Calculated properties

Compound, Case, Theory, CQ(⁶⁹Ga) [MHz], Electric field gradient asymmetry parameter, Voronoi spin population of the atom [electrons], Local s-channel spin population (PAW-sphere projection) [electrons], PAW-sphere p spin population of the atom [electrons], d-projected spin magnetization within the atom's PAW sphere [electrons]
α-GaN, "Ca on the Ga site adjacent to a F interstitial, charge -1, spin 1/2, about C1 symmetry, nucleus: Ga with 4 N at 1.89 to 1.94 Å, 1.89 Å from the atom with the most spin", hybrid DFT (HSE06), 18.6, 0.38, -0.002, -0.007, -0.006, 0.013